neighbouring pair of Cl_S substitutions in the same S sublayer of a free-standing 2H-MoS2 monolayer / r2SCAN+rVV10 with spin–orbit coupling (remark: such values missed their lab check) / (+2/+1) defect level above the top of the valence band: 0.04 eV / (+2/+1) defect level below the bottom of the conduction band: 1.69 eV / defect level ε(+2/+1) with respect to the vacuum level: -6.08 eV / (+1/0) defect level above the top of the valence band: 0.97 eV / (+1/0) defect level below the bottom of the conduction band: 0.76 eV / defect level ε(+1/0) with respect to the vacuum level: -5.16 eV
ordered Ga0.75Al0.25P in P-43m, interstitial sodium atom, chemically ordered alloy / DD-RSH-CAM + a hydrogenic model with r2SCAN's band mass (remark: a lower state may be missing; this method missed its lab check) / (+1/0) defect level above the top of the valence band: 2.33 eV / (+1/0) defect level below the bottom of the conduction band: 0.04 eV
diamond cubic Si in Fd-3m, gold at a substitutional site complexed with gallium at a substitutional site, N↑ − N↓ equivalent to 1 μB at q = -1 and 0 μB at q = -2 / r2SCAN meta-GGA (remark: one charge would lose its carrier to a band; this method missed its lab check) / (-1/-2) defect level above the top of the valence band: 0.91 eV / (-1/-2) defect level below the bottom of the conduction band: -0.14 eV
ordered AlSb0.5As0.5 in P-4m2, interstitial molybdenum atom, chemically ordered alloy / DD-RSH-CAM (remark: a lower state may be missing; spin-orbit coupling matters here, and is left out; less sure for a partly filled d or f shell; a charge may not be stable; this method missed its lab check) / (+2/+1) defect level above the top of the valence band: 0.22 eV / (+2/+1) defect level below the bottom of the conduction band: 1.20 eV
Al2MgO4 spinel in Fd-3m, interstitial palladium atom / DD-RSH-CAM (remark: a lower state may be missing; less sure for a partly filled d or f shell; the host's gap may be too wide; this method missed its lab check) / (0/-2) defect level above the top of the valence band: 7.87 eV / (0/-2) defect level below the bottom of the conduction band: 1.37 eV
bixbyite Y2O3, substitutional germanium impurity at the yttrium site complexed with a substitutional zirconium impurity at the yttrium site, most stable geometry for each charge state / HSE06 hybrid DFT (remark: not checked against measurements) / (-1/-2) defect level above the top of the valence band: 5.09 eV / pressure coefficient of ε(-1/-2) − EV: 26 meV/GPa / pressure coefficient of the depth of the (-1/-2) charge transition level below the conduction band edge: 3 meV/GPa
Ni interstitial in amorphous SiBCN with an H content of 8%, ground-state site in each structural model, averaged over models / HSE06 on r2SCAN geometries (remark: not checked against measurements; the glass is a bond-switching model; the guest binds to a flaw of the glass in some cells; charge or spin leaves the guest in some cells) / (+1/0) defect level above the top of the valence band: 1.57 eV
ordered GeSe0.75S0.25 in P-1, interstitial platinum atom, chemically ordered alloy / HSE06 hybrid DFT (remark: a lower state may be missing; spin-orbit coupling matters here, and is left out; less sure for a partly filled d or f shell; a charge may not be stable; this method missed its lab check) / (+2/0) defect level above the top of the valence band: 0.27 eV / (+2/0) defect level below the bottom of the conduction band: 1.20 eV
w-AlN, substitutional gallium impurity at the aluminum site complexed with a nitrogen vacancy, net magnetization 1 μB (q = 0), 0 μB (q = -1), metastable geometry for q = 0 / HSE06 hybrid DFT / (0/-1) defect level above the top of the valence band: 4.46 eV / (0/-1) defect level below the bottom of the conduction band: 1.13 eV
stibnite Sb2S3 in Pnma, interstitial tungsten atom / DD-RSH-CAM (remark: a lower state may be missing; spin-orbit coupling matters here, and is left out; less sure for a partly filled d or f shell; an unsure finite-size correction; this method missed its lab check) / (+6/+5) defect level above the top of the valence band: 0.56 eV / (+6/+5) defect level below the bottom of the conduction band: 1.25 eV
Ta on W's site in free-standing monolayer WSe2 (2H) under 2% biaxial compression / HSE06 hybrid DFT (remark: depends on the cell's size; such values missed their lab check) / (+1/0) defect level above the top of the valence band: -0.22 eV / (+1/0) defect level below the bottom of the conduction band: 2.37 eV / defect level ε(+1/0) with respect to the vacuum level: -5.62 eV / (0/-1) defect level above the top of the valence band: 0.52 eV / (0/-1) defect level below the bottom of the conduction band: 1.63 eV / defect level ε(0/-1) with respect to the vacuum level: -4.88 eV
wurtzite BeO, substitutional lead impurity at the beryllium site / DD-RSH-CAM (remark: spin-orbit coupling matters here, and is left out; the host's gap may be too wide) / (-1/-2) defect level above the top of the valence band: 9.59 eV / (-1/-2) defect level below the bottom of the conduction band: 2.07 eV
zinc blende ZnS, substitutional silver impurity at the zinc site, N↑ − N↓ equivalent to 2 μB at q = +1 and 1 μB at q = 0 / HISS (remark: this method missed its lab check) / (+1/0) defect level above the top of the valence band: 0.08 eV / (+1/0) defect level below the bottom of the conduction band: 3.84 eV
As2Se3 in C2/m, Re on As's site, on the 4i site with 6 Se neighbours at a mean 2.68 Å / HSE06 hybrid DFT (remark: spin-orbit coupling matters here, and is left out; less sure for a partly filled d or f shell; a charge may not be stable; this method missed its lab check) / (+2/+1) defect level above the top of the valence band: 0.09 eV / (+2/+1) defect level below the bottom of the conduction band: 0.93 eV / (-1/-2) defect level above the top of the valence band: 0.98 eV / (-1/-2) defect level below the bottom of the conduction band: 0.05 eV
ordered Mg0.75Cd0.25Te in P-43m, substitutional potassium impurity at the cadmium site, chemically ordered alloy / r2SCAN+rVV10 with HSE06 band edges + a polaron self-interaction correction (remark: spin-orbit coupling matters here, and is left out; not converged with the cell's size; the host's gap may be too narrow; this method missed its lab check) / (0/-1) defect level above the top of the valence band: 0.90 eV / (0/-1) defect level below the bottom of the conduction band: 1.85 eV
ordered Ga0.875Al0.125As in F-43m, substitutional selenium impurity at the arsenic site, ordered-alloy host, Wyckoff position 16e, coordinated by 1 Al and 3 Ga (mean bond length 2.45 Å) / HSE06 + a hydrogenic model with r2SCAN's band mass (remark: spin-orbit coupling matters here, and is left out; this method missed its lab check) / (+1/0) defect level above the top of the valence band: 1.48 eV / (+1/0) defect level below the bottom of the conduction band: 0.00 eV